First-principles data

r2SCAN+rVV10//rev-vdW-DF2 run on reaction Ti(N(CH3)2)4* → Ti(CH3NCH2)(N(CH3)2)3* + H* on Si-terminated C54-TiSi2(111) precovered with 7.7 CH3 per nm², surface cell area 1.82 nm² (remark: the same calculation in rev-vdW-DF2 missed its lab check on clean surfaces' barriers; the surface itself rearranges) finished: reaction barrier measured from the adsorbed reactant = 1.87 eV, transition-state energy referenced to the vapor-phase reactant = 1.24 eV
r2SCAN+rVV10 run on bare ZrN(100), etch step CHF3(g) → CHF2 (on 2 Zr) + F (on 1 Zr) (CHF3 breaking its C-F bond), 1.36 nm² cell (remark: not checked against measurements; its electronic state is in doubt) finished: adsorption energy of the reactant in the initial state, negative when bound = -0.49 eV, energy change from the separated reactants to the product = -3.38 eV
transition-state theory with Eckart tunneling on CCSD(T)//ωB97X-D3(BJ) run on the gas-phase protolysis VOCl3 + N2H4 → VO(NH2NH)Cl2 + HCl (remark: the same calculation in ωB97M-V missed its lab check on rates; overstated, as the saddle lies below the reactants; its basis overbinds saddles with such heavy atoms, so the barrier is probably too low) finished: decadic logarithm of the reaction rate constant in cm³ per molecule per second at 100 °C in the high-pressure limit = -13.4, decadic logarithm of the reaction rate constant in cm³ per molecule per second at 200 °C in the high-pressure limit = -13.8, decadic logarithm of the reaction rate constant in cm³ per molecule per second at 300 °C in the high-pressure limit = -14.1, decadic logarithm of the reaction rate constant in cm³ per molecule per second at 400 °C in the high-pressure limit = -14.2
r2SCAN+rVV10//rev-vdW-DF2 run on Al(CH3CH(CH2)CH3)Cl2* → AlCl2* + CH3CH(CH2)CH3* on the Al-terminated D0_23-ZrAl3(110) surface (remark: this method puts whole depositions too far uphill) finished: ΔEr (each adsorbed species calculated separately) = 0.37 eV
hybrid DFT (HSE06) run on ZrSiO4 [I4_1/amd, tetragonal], Ir on the Si site finished: maximum stable charge state, q_max = 3 e, lowest stable charge state = -5 e
HSE06-D3(BJ)//r2SCAN+rVV10 run on bare β-Si3N4(10-10), etch step ClF3(g) → ClF2 (on 2 N) + F (on 1 Si), with the surface's N-Si and N-Si parted (ClF3 breaking its Cl-F bond), 1.32 nm² cell finished: calculated electronic gap of the starting thin slab model, counting surface states = 2.74 eV, E_HOMO (slab, before reaction, vs. vacuum) = -5.70 eV, E_LUMO − E_vac of the slab before reaction = -2.96 eV, calculated band gap of the thin slab with adsorbed products, including surface states = 2.94 eV
HSE06 on r2SCAN geometries run on non-crystalline In-Zn oxide of metal composition In:Zn = 5:1, In atom (bonded to 6 O; 3.86 Å from the defect) at an O vacancy holding one H (charge -1; as H on metal; the missing O was bonded to 3 In; nearest metals In at 1.8 Å, In at 2.1 Å, In at 2.4 Å, In at 3.4 Å and In at 3.6 Å) (remark: such values missed their lab check, which had only other elements; a learned potential made the glass; it may ionize in a larger cell; metals trap two of the electrons, and in HSE06 such forms are almost never as stable as charge +1) finished: ¹¹⁵In NQCC (C_Q) = 251 MHz
hybrid DFT (HSE06) run on wurtzite GaN [P63mc], F on N's site next to Sc on Ga's site, net spin 1 μB at charge +1 and 0 μB at charge 0 (remark: one charge is never the lowest (negative U); it has rearranged away from the named sites; such barriers missed their lab check, and real ones can be far lower) finished: classical barrier for electron capture at charge state +1 (configuration-coordinate diagram) = 0.01 eV, activation barrier for capture of an electron at charge +1, Marcus model = 0.03 eV, Marcus-theory energy barrier to hole capture, initial charge 0 = 0.38 eV
r2SCAN molecular dynamics run on (2×1)-reconstructed Si(100) surface with one H per dimer atom, of which 6.8 per nm² are then replaced with Br, recoil ejection of SiBr from the surface, 1.18 nm² cell, 0 K, one simulation of a 16.44 eV kick along the outward normal to the whole SiBr unit, which is anchored by 3 Si-Si bonds and whose Si sits 2.10 Å below the top atom finished: height gain of the SiBr after 9.62 fs = 0.52 Å, height gain of the SiBr after 19.75 fs = 1.03 Å, height gain of the SiBr after 30.22 fs = 1.52 Å, height gain of the SiBr after 43.05 fs = 2.07 Å, height gain of the SiBr after 54.62 fs = 2.54 Å, height gain of the SiBr after 66.84 fs = 3.02 Å
r2SCAN+rVV10 run on a shorted capacitor of polar (Pca21) ZrO2 (001) between Hf(0001) electrodes, 8 cation planes thick, hcp Hf strained to fit the film, abrupt single-domain model, polarization counted from cubic fluorite, at the interface that the polarization points away from (remark: not checked against measurements) finished: areal density of O(film)–Hf(electrode) contacts = 22.5 per nm², minimum distance between O in the film and Hf in the electrode = 2.13 Å, average contact length d_avg from oxygen in the film to hafnium in the electrode = 2.23 Å, areal density of Zr(film)–Hf(electrode) contacts = 26.3 per nm², minimum distance between Zr in the film and Hf in the electrode = 3.08 Å, average contact length d_avg from zirconium in the film to hafnium in the electrode = 3.54 Å
DFT (r2SCAN) run on monoclinic HfO2 [P2_1/c, monoclinic], complex of Ta on the Hf site and Sn on the Hf site, q = -1 finished: net Bader charge of one oxygen atom located 4.0 Å from the centre of the defect = -1.33 e, net Bader charge of one hafnium atom located 4.1 Å from the centre of the defect = 2.64 e, net Bader charge of one hafnium atom located 4.4 Å from the centre of the defect = 2.65 e, net Bader charge of one oxygen atom located 5.5 Å from the centre of the defect = -1.29 e
rev-vdW-DF2 run on hydroxylated α-Al2O3(0001) (15.3 bridging OH/nm²), band of the bend of OH bonded to two Al (the highest in wavenumber of 3 such; one mode per cell) at the reacting site after the step O-H* + SiPh(OMe)3 → O-SiPh(OMe)2* + MeOH, cell area 1.4 nm² (remark: not checked against measurements; the product may have lower forms) finished: per-cell infrared absorption intensity for light polarized normal to the surface = 1.3 km/mol
PBEsol ΔSCF on r2SCAN geometries run on molybdenite (MoS2) [P6_3/mmc, hexagonal], complex of Ta on the Mo site and N on the S site, 2H polytype, at the measured lattice, charge 0, atom: Mo with 1 N at 2.00 Å and 5 S at 2.40 to 2.43 Å, 2.0 Å from the defect (remark: such values missed their lab check, which had only other elements) finished: change in molybdenum 3d binding energy from its perfect-crystal value = -0.12 eV
HSE06 (relaxed in HSE06) run on amorphous indium gallium oxide (1:5 In:Ga) with one O replaced by Cl, on a host O site, original nearest neighbours Ga (1.85 Å), Ga (1.86 Å) and In (2.18 Å) (remark: a learned potential made the glass; not checked against measurements; one site in one model) finished: Fermi level, counted upwards from the conduction band minimum, at which the ion takes two electrons and parts into a neutral O vacancy and a distant ion (charge +1) = 0.21 eV
DFT (r2SCAN) run on Al_Si–H complex near the Si(001)/SiO2 interface, 3.6 Å from interface 1 on the Si side (remark: one site in one model; one charge is only metastable; the passivant doesn't stay bonded at the defect; the same calculation in HSE06 missed its lab check) finished: defect level (0/-2) above EV of silicon = 1.26 eV
DFT (r2SCAN) run on an extra Ta atom in hydrogenated amorphous silicon nitride (SiN:H) with 20% H, charge +1, mean over cells' lowest sites (remark: the glass is a bond-switching model) finished: q_Bader(Ta) = 2.44 e, net magnetic moment (spin) = 0.0 μ_B